Computed values

HISS gives an Ge-backed O dangling bond (one Ge neighbour) near the GeO2/Ge(111) interface (5.3 Å deep in a-GeO2, measured from interface 2) (remark: one site in one model; shallow levels aren't counted) an equilibrium charge state for any Fermi level position in the Ge gap of -1 e. PBEsol on r²SCAN geometries gives vacancy-mediated iron diffusion in Nb4N3 (I4/mmm, No. 139) (substitutional on the Nb site, paired with V_Nb) (remark: not checked against measurements; activation energies built on it missed their lab check) an activation energy for migration within the (001) plane of 3.16 eV, an upper bound on the barrier to 3D long-range migration, Em of 3.19 eV and a highest saddle-point energy for solute jumps, relative to the most stable solute–vacancy pair of 1.18 eV. r²SCAN+rVV10 predicts that the band of the O-H stretch of hydrogen-bonded OH bonded to In and Zn (one mode per cell) at the reacting site after the step O-H* + O-AlMe2* → (O)2AlMe* + CH4 (earlier: AlMe3 monomer binds at O-H and loses Me as CH4) on amorphous InGaZnO4 surface carrying 6.9 × 10¹⁴ OH/cm² (supercell cross-section 1.2 nm²) (remark: one small patch, and a learned potential made the glass; noisy force constants; the product may have lower forms) has a Cartesian force constant of the bonded pair projected onto the bond axis of 46.4 eV/Å². PBE0-D3(BJ)//ωB97X-D3(BJ) gives the gas-phase silylation Rh(hfac)(CO)2 + SiHCl3 → Rh(SiCl3)(CO)2 + Hhfac (Hhfac: hexafluoroacetylacetone (enol), hfac: hexafluoroacetylacetonate) (remark: not checked against measurements; an atom bridges the metal and another atom in the product) a reaction enthalpy ΔHr (298 K) of 83.9 kJ/mol. LC-ωPBE-D3(BJ)/SMD//B3LYP-D4 predicts that the Ti-O hydrolysis step in acidic wet etching of TiO2 (modeled by the Ti(OH)3-OTi(OH)3 cluster) with aqueous H3O⁺ (reactants plus 4 explicit H2O, etchant conc. 1 M, hydrolysis route) (remark: this method missed its lab check; the metal has fewer neighbors than in many solids, so may react far more easily than its film; the metal may hold too few waters; ωB97M-V's barriers on metals are below measured ones; forms with a further bridge, which can be much lower, were left out) has an activation free energy at 25 °C (largest rise from the reactants or any earlier minimum) of 45.8 kJ/mol and a log10(k_Eyring/s⁻¹) per bond at 25 °C with 1 mol/L etchant of 4.8. HSE06 on r²SCAN geometries predicts that an H atom (neighbours Zn at 1.73 Å (which has 3 O), Zn at 1.74 Å (3 O), Zn at 1.95 Å (3 O); nearest O at 2.74 and 2.81 Å) at an O vacancy holding two H (charge 0; as two H on metals; the missing O was bonded to 4 Zn; nearest metals Zn at 1.9 Å, Zn at 1.9 Å, Zn at 1.9 Å, Zn at 2.2 Å and Ga at 3.5 Å) in amorphous indium gallium zinc oxide with an atomic ratio of In:Ga:Zn = 5:1:6 (remark: such values missed their lab check, which had only other elements; a learned potential made the glass) has a C_Q (e²qQ/h) of ²H of -0.044 MHz and a quadrupolar asymmetry of 0.64. HSE06 on r²SCAN geometries gives an O atom (bonded to 3 Ga; 2.16 Å from the defect) at an O vacancy (charge +2; the missing O was bonded to 3 Ga; nearest metals Ga at 2.2 Å, Ga at 2.3 Å, Ga at 2.4 Å, Ga at 2.9 Å and Ga at 3.3 Å) in a-Ga-Zn-O (cation ratio Ga:Zn = 5:1) (remark: such values missed their lab check; a learned potential made the glass) a ¹⁷O quadrupolar coupling constant C_Q of 6.35 MHz. RPBE//r²SCAN+rVV10 gives the reaction Mg(CH3COO)* + Cl* + CH3COOH(g) → Mg(CH3COO)2* + HCl(g) at a top Mg atom (originally bonded to 5 Cl) on MgCl2(10-14) (1.56 nm^2 surface supercell) (remark: not checked against measurements) a ΔE_rxn for the ligand-uptake step of 0.35 eV. ωB97X-D3(BJ) predicts that the gas-phase formation of Ru(OH)2Cl2 and HCl from Ru(OH)Cl3 and H2O by protonolysis has an entropy of activation at 298 K with respect to the free reactants (singlet channel, 1 bar standard state) of -158.9 J/(mol K) and a ΔZPVE from the separated reactants to the singlet TS of -1.7 kJ/mol. optB88-vdW//rev-vdW-DF2 predicts that the reaction AlH(CH3)2* → AlH(CH3)* + CH3* on Al/Sc-terminated Al3Sc(111) precovered with 2.5 Me-amd per nm² (2.03 nm² cell, Me-amd: N,N'-dimethylacetamidinate) (remark: the same calculation in rev-vdW-DF2 missed its lab check on clean surfaces' barriers; the barrier may be too high, as the path starts above the reactants' lowest state; the surface itself rearranges; the layer rearranges into a higher form than its reference, and a lower one may exist) has an intrinsic activation energy of the surface step, from the adsorbed reactant of 0.72 eV, an activation barrier for the back reaction starting from separately adsorbed products of 0.57 eV and an ETS relative to the gas-phase reactant of -0.96 eV. HSE06 on r²SCAN+rVV10 geometries predicts that GaN in the NaCl (B1) structure containing 4.17% lithium and 8.33% titanium on the metal sites (cell and ions relaxed to zero stress, single Ga42Ti4Li2N48 SQS cell) (remark: not checked against measurements) has a valence band offset relative to the wurtzite phase (anion-aligned) of -0.23 eV and a CBO with respect to the wurtzite phase (anion-aligned, positive if higher than in wurtzite) of -0.83 eV. RPBE//rev-vdW-DF2 predicts that atomic Ru adsorbed on Ru/Si-terminated CsCl-type RuSi(110) precovered with 14.4 Si per nm² (cell cross-section 0.97 nm^2) (remark: the same calculation in rev-vdW-DF2 missed its lab check on clean surfaces) has a formation energy, Ru(s) reference of -0.52 eV and a change in adsorption energy relative to the clean surface (positive = weaker binding) of -2.15 eV. DFT-r2SCAN gives S on N's site next to interstitial F in wurtzite GaN (P63mc) (charge 0, Cs symmetry, local vibrational mode: the 7th highest of 7, mostly of atoms other than the defect's F, in a phonon gap) (remark: its lab check passed, but had no case like this) a harmonic frequency shift Δω for ³⁴S substituting for one ³²S at a distance of 2.35 Å from the defect's fluorine of -7.6 1/cm. harmonic transition-state theory on r²SCAN+rVV10//rev-vdW-DF2 predicts that C2H2(ads) → 2 CH(ads) on Ir(100) (remark: the same calculation in rev-vdW-DF2 missed its lab check on barriers) has a log10 k_fwd (s⁻¹) at 200 °C of 0.4, a log10 k_fwd (s⁻¹) at 300 °C of 2.7, a log10 k_fwd (s⁻¹) at 400 °C of 4.3, a log10 of the reverse rate coefficient in s⁻¹ per surface site at 300 °C, for unit coverages of the reacting species of -3.5 and a log10 of the reaction probability per gas-surface collision at 300 °C of 0.0. HSE06 on r²SCAN geometries predicts that an In atom (bonded to 6 O at 2.09 to 2.33 Å) in amorphous In-Ga-Zn oxide (In:Ga:Zn = 2:3:1) (defect-free, quenched sample 8) (remark: such values missed their lab check, which had only other elements; a learned potential made the glass) has a QCC C_Q for In-115 of 131 MHz. RPBE ΔSCF on r²SCAN+rVV10 geometries gives an N atom (bonded to N, and to 2 Ta of the surface) of intact adsorbed N2 on clean (100) facet of the cubic polymorph of TaN (distorted structure) (θ = 0.65 nm⁻²) (remark: not checked against measurements; the thin slab distorts; the surface is metastable, as it has a lower form; the slab is probably too thin, so it may be 0.4 eV off) a N 1s XPS BE shift (ref. N bonded to N in N2 gas, adsorbate-free surface WF added) of -7.76 eV.